missing O atom near the interface of amorphous Y$_2$O$_3$ with amorphous SiO$_2$ (a-Y$_2$O$_3$, 1.3 Å from interface 1, 4-Y-bonded site, E$_F$ at a-Y$_2$O$_3$ VBM, chemical potential from the O$_2$ molecule) was studied in HSE06 (remark: one site in one model; not converged with the cell's size; a lower structure may be missing; not checked against measurements), where its ΔE$_f$, charge state +2 equals -1.26 eV.
Within HSE06, a missing Si atom near the SiO$_2$/4H-SiC(11-20) interface (5.3 Å into the 4H-SiC from interface 1, at a site bonded to 4 C, Fermi level at the VBM of 4H-SiC, against Si) (remark: one site in one model; not checked against measurements) is found to have a ΔE$_f$, charge state -1 of 9.44 eV, a ΔE$_f$, charge state -2 of 11.84 eV, a ΔE$_f$, charge state -3 of 14.59 eV and a ΔE$_f$, charge state -4 of 17.89 eV.
CH$_3$CH(CH$_3$)NC(CH$_2$)NC(CH$_2$)CH$_3$ adsorbed on the Al/Cu-terminated (001) surface of η2-CuAl, indexed with b < c < a was studied in RPBE//rev-vdW-DF2 (remark: the same calculation in rev-vdW-DF2 missed its lab check), where its formation energy E$_f$ with respect to gaseous CH$_4$, NH$_3$ and H$_2$ equals 9.00 eV.
Within r2SCAN, interstitial H near the a-Al$_2$O$_3$/a-SiO$_2$ interface (host a-Al$_2$O$_3$, depth from interface 1: 2.6 Å, bonded neighbors: 1 O at q = +1, 2 Al at q = -1, Fermi level: VBM of a-Al$_2$O$_3$, reservoir: H$_2$ molecules) (remark: one site in one model; includes a wider rearrangement of the stack; the H stays a proton, with its electrons on the stack's own atoms; not checked against measurements) is found to have a ΔE$_f$, charge state 0 of 1.79 eV.
OH adsorbed on Ni-terminated δ-Ni2Si(100) (axes b < a < c) precovered with 13.4 Si per nm² (1.05 nm² cell) was studied in optB88-vdW//rev-vdW-DF2 (remark: the same calculation in rev-vdW-DF2 missed its lab check on clean surfaces; the surface itself rearranges), where its formation energy ΔE$_f$ with respect to gaseous H$_2$O and H$_2$ equals -1.51 eV and its adsorption energy difference from the bare surface (positive if weaker) equals -0.81 eV.
HCOO on acac-precovered Rh(211) (1.7 acac/nm²) (1.78 nm² cell, acac: acetylacetonate) was studied in optB88-vdW//rev-vdW-DF2 (remark: the same calculation in rev-vdW-DF2 missed its lab check on clean surfaces), where its formation energy E$_f$ with respect to gaseous H$_2$O, CH$_4$ and H$_2$ equals 0.54 eV.
Within RPBE//rev-vdW-DF2, CF$_3$CO on N/Ir(111) at an N precoverage of 3.9 atoms/nm² (A = 1.03 nm²) (remark: the same calculation in rev-vdW-DF2 missed its lab check on clean surfaces) is found to have a formation energy (gas-phase reference states: H$_2$O, CH$_4$, HF, H$_2$) of 5.37 eV and an adsorption energy difference from the bare surface (positive if weaker) of 0.39 eV.
Within PBEsol on r²SCAN geometries, a neutral vacancy on the Si sublattice in titanium disilicide (Cmcm, #63) (Δμ$_i$ ≤ 0 and vacancy E$_f$ ≥ 0 as the only bounds on the rich limits, no limits from other compounds) (remark: not checked against measurements) is found to have a formation energy under Ti-rich conditions of 0.14 eV and a formation energy under Si-rich conditions of 1.14 eV.
Within optB88-vdW//rev-vdW-DF2, ScI adsorbed on Sc/Si-terminated ScSi(010) (axes c < a < b) (remark: the same calculation in rev-vdW-DF2 missed its lab check) is found to have a formation energy relative to Sc(s), HI(g) and H$_2$(g) of -1.84 eV.
amorphous InGaZnO$_4$ with one O atom replaced by F (O site with bonds to Ga (1.89, 1.89 Å) and In (2.20 Å) before defect formation, ε$_F$ at the CBM, μ = ½E(F$_2$) and ½E(O$_2$)) was studied in r2SCAN (remark: a learned potential made the glass; not checked against measurements; one site in one model; includes a lasting rearrangement of the glass), where its ΔE$_f$ (charge +1) equals -1.29 eV.
interstitial H near the a-La$_2$O$_3$/a-SiO$_2$ interface (amorphous SiO$_2$ layer, 4.2 Å away from interface 1, bonded to 1 oxygen when the charge is +1 and to 1 silicon when it is -1, Fermi level at the top of the valence band of amorphous La$_2$O$_3$, with respect to H$_2$ molecules) was studied in HISS (remark: one site in one model; its depth differs with its charge; not checked against measurements), where its ΔE$_f$, charge state -1 equals 4.78 eV.
Within HISS, interstitial oxygen near the interfaces of a HfO$_2$/SiO$_2$ bilayer dielectric on Si(110) (1.6 Å into the amorphous HfO2 from interface 3, the second interface of SiO2 with HfO2, bonded to 2 Hf + 1 O at charge 0, bonded to 3 Hf at charge -2, Fermi level at the VBM of Si, against O2 molecules) (remark: one site in one model; not checked against measurements) is found to have a ΔE$_f$, charge state 0 of 1.24 eV.
Within DD-PBE0, O_i defect in amorphous In-Ga oxide, cation ratio In:Ga = 1:5 (at a site where it sits at charge 0 as a peroxide ion, one O bonded to Ga at 2.00 and 2.02 Å, the other O to Ga at 1.86 Å and In at 2.52 Å, E$_F$ at the CBM, referenced to ½O$_2$) (remark: a learned potential made the glass; not checked against measurements, and a related check on crystals missed; a single hole may be bound too weakly; one site in one model; includes a lasting rearrangement of the glass) is found to have a ΔE$_f$ (charge -1) of -0.24 eV.
interstitial H near the interface of Al2O3 on cation-terminated In0.5Ga0.5As(001) (4.4 Å into the amorphous Al2O3 from interface 1, the upper cation-terminated (001) face of In0.5Ga0.5As against Al2O3, bonded to 1 O at charge +1, bonded to 1 Al at charge -1, Fermi level at the VBM of In0.5Ga0.5As, against H2 molecules) was studied in HSE06 (remark: one site in one model; not converged with the cell's size; its depth differs with its charge; not checked against measurements), where its ΔE$_f$, charge state +1 equals -1.44 eV.
CHOH on the Ru(10-15) surface at a p-cymene precoverage of 0.6 molecules nm⁻² (1.69 nm² cell, cymene: p-cymene) was studied in RPBE//rev-vdW-DF2 (remark: the same calculation in rev-vdW-DF2 missed its lab check on clean surfaces; the search may have missed a lower arrangement of the layer), where its formation energy E$_f$ with respect to gaseous CH$_4$, H$_2$O and H$_2$ equals 1.43 eV.
vacant O site near the junction of Si$_2$N$_2$O with the (001) surface of Si (d = 1.9 Å into a-Si$_2$N$_2$O from interface 1, 2 Si nearest neighbors, E$_F$ − E$_V$(Si) = 0, O$_2$-molecule chemical potential) was studied in r2SCAN (remark: one site in one model; not checked against measurements), where its ΔE$_f$, charge state +2 equals 7.31 eV, its ΔE$_f$, charge state +1 equals 7.46 eV and its ΔE$_f$, charge state 0 equals 5.23 eV.
atomic Ru adsorbed on Ru/Si-terminated CsCl-type RuSi(110) precovered with 14.4 Si per nm² (A = 0.97 nm²) was studied in r²SCAN+rVV10//rev-vdW-DF2 (remark: the same calculation in rev-vdW-DF2 missed its lab check on clean surfaces), where its formation energy, Ru(s) reference equals -0.58 eV and its adsorption energy difference from the bare surface (positive if weaker) equals -2.23 eV.
Within HISS, an N vacancy near the interface of SiO2 on Si3N4 (model 2) (1.2 Å into the amorphous Si3N4 from interface 2, at a site bonded to 3 Si, Fermi level at the VBM of amorphous Si3N4, against N2 molecules) (remark: one site in one model; not checked against measurements) is found to have a ΔE$_f$, charge state 0 of 5.09 eV and a ΔE$_f$, charge state -1 of 6.98 eV.
Within RPBE//rev-vdW-DF2, AlH(CH$_3$) on the Al-terminated CuAl$_2$(001) slab (θ phase, initial I adatom density 6.8 per nm²) (A = 1.46 nm²) (remark: the same calculation in rev-vdW-DF2 missed its lab check on clean surfaces; the surface itself rearranges) is found to have a formation energy using bulk aluminum and the gas-phase CH$_4$ molecule as references of 0.22 eV.
NH$_2$ on I/Mo(110) at an I precoverage of 6.2 atoms/nm² (A = 1.12 nm²) was studied in r²SCAN+rVV10//rev-vdW-DF2 (remark: the same calculation in rev-vdW-DF2 missed its lab check on clean surfaces), where its formation energy ΔE$_f$ with respect to gaseous NH$_3$ and H$_2$ equals -0.86 eV and its adsorption energy difference from the bare surface (positive if weaker) equals 0.44 eV.
Within HISS, interstitial hydrogen near the interface between GeO$_2$ and Ge(001) (depth 7.7 Å into Ge measured from interface 2, 2 Ge neighbours bonded at charge +1, 1 Ge at charge -1, Fermi energy at the Ge VBM, H$_2$-molecule reference) (remark: one site in one model; its depth differs with its charge; not checked against measurements) is found to have a ΔE$_f$, charge state -1 of 2.26 eV.
Ti(CH$_3$)Cl$_2$ adsorbed on the N/Ti termination of TiN(100) was studied in optB88-vdW//rev-vdW-DF2 (remark: the same calculation in rev-vdW-DF2 missed its lab check), where its energy of formation from Ti(s), CH$_4$(g), HCl(g) and H$_2$(g) equals -4.08 eV.
Within HSE06, an O vacancy near the interface of amorphous SiO2 on β-Ga2O3(010) (5.3 Å into the β-Ga2O3 from interface 1, at a site bonded to 3 Ga, Fermi level at the VBM of β-Ga2O3, against O2 molecules) (remark: one site in one model; not checked against measurements) is found to have a ΔE$_f$, charge state +2 of -1.19 eV, a ΔE$_f$, charge state +1 of 2.05 eV and a ΔE$_f$, charge state 0 of 4.60 eV.
SiH2F adsorbed on Co/Si-terminated CoSi2(110) was studied in rev-vdW-DF2 (remark: this method missed its lab check), where its formation energy E$_f$ with respect to gaseous HF, SiH$_4$ and H$_2$ equals -2.15 eV.
Within r2SCAN, interstitial O near the interface of SiO2 on Si(001) (model 2) (0.1 Å into the Si from interface 1, bonded to 2 Si at charge 0, Fermi level at the VBM of Si, against O2 molecules) (remark: one site in one model; not checked against measurements) is found to have a ΔE$_f$, charge state 0 of -4.00 eV.
A neutral vacancy on the Mo sublattice in trimolybdenum silicide (Pm-3n, #223) (Δμ$_i$ ≤ 0 and vacancy E$_f$ ≥ 0 as the only bounds on the rich limits, no limits from other compounds) was studied in RPBE on r²SCAN geometries (remark: not checked against measurements), where its formation energy under Mo-rich conditions equals 2.03 eV and its formation energy under Si-rich conditions equals 1.62 eV.
Within HSE06+D3(BJ), Mo_Al near the a-Al$_2$O$_3$/monolayer MoS$_2$ interface (2.0 Å into the amorphous Al2O3 from interface 1, at a site bonded to 4 O, Fermi level at the VBM of monolayer MoS2, against bcc Mo and fcc Al) (remark: one site in one model; includes a wider rearrangement of the stack; the defect moves or rebonds away from this site; a hybrid's energy for a metal is a doubtful reference; not checked against measurements) is found to have a ΔE$_f$, charge state +2 of 0.66 eV.
Al(dmap)(CH3) adsorbed on Al-terminated NiAl(100) (dmap: 1-dimethylamino-2-propoxide) was studied in optB88-vdW//rev-vdW-DF2 (remark: the same calculation in rev-vdW-DF2 missed its lab check; some starts fell apart, so it may be short-lived), where its ΔE$_{form}$, energy zero set by solid Al and CH$_4$, H$_2$O, NH$_3$ and H$_2$ gases equals 1.43 eV.
near-interface Ga vacancy in a pseudomorphic Al$_{0.25}$Ga$_{0.75}$N/GaN(0001) heterostructure (1.0 Å from interface 1 on the GaN side, GaN (0001) (Ga face) meets Al$_{0.25}$Ga$_{0.75}$N, 4 N bonded site, E$_F$ − E$_{VBM}$(GaN) = 0, elemental reference α-Ga) was studied in HISS (remark: one site in one model; a hybrid's energy for a metal is a doubtful reference; not checked against measurements), where its ΔE$_f$, charge state 0 equals 8.02 eV, its ΔE$_f$, charge state -1 equals 9.75 eV, its ΔE$_f$, charge state -2 equals 12.04 eV and its ΔE$_f$, charge state -3 equals 14.74 eV.
Within HISS, interstitial F near the a-HfO$_2$/a-InGaZn$_4$O$_7$ interface (distance 0.4 Å into a-InGaZn$_4$O$_7$ from interface 2, bonding: 2 Hf (charge +1), 1 Hf (charge -1), E$_F$ = VBM of a-InGaZn$_4$O$_7$, referenced to F$_2$ molecules) (remark: one site in one model; includes a wider rearrangement of the stack; the defect moves or rebonds away from this site; not converged with the cell's size; not checked against measurements) is found to have a ΔE$_f$, charge state 0 of -0.59 eV.
Within HSE06, gallium on the aluminum site near the interface of a-Al$_2$O$_3$ on a-In$_3$GaZn$_2$O$_8$ (0.6 Å into the amorphous Al2O3 from interface 2, at a site bonded to 5 O, Fermi level at the VBM of amorphous In3GaZn2O8, against α-Ga and fcc Al) (remark: one site in one model; a hybrid's energy for a metal is a doubtful reference; not checked against measurements) is found to have a ΔE$_f$, charge state 0 of 2.84 eV.
cyclo[CCHCHCHCH] adsorbed on Si-terminated IrSi(011) (axes b < a < c) precovered with 15.3 Si per nm² (1.57 nm² cell) was studied in rev-vdW-DF2 (remark: this method missed its lab check on clean surfaces; the surface itself rearranges; an adsorbed state may be short-lived; the layer is metastable), where its formation energy ΔE$_f$ with respect to gaseous CH$_4$ and H$_2$ equals 5.14 eV and its adsorption energy difference from the bare surface (positive if weaker) equals -0.42 eV.